Calculated properties

We ran LAK on r2SCAN geometries on an O atom (bonded to 2 In and 1 Ga; 3.37 Å from the defect) at interstitial H (charge +1; as a hydroxyl; nearest metals Ga at 2.5 Å, In at 2.8 Å, In at 2.9 Å, In at 3.0 Å and In at 3.0 Å) in amorphous InGaZnO4 of low density (4.75 g/cm³) (remark: such values missed their lab check; a learned potential made the glass; includes a lasting rearrangement of the glass) and found that its quadrupole coupling C_Q of ¹⁷O is -3.87 MHz.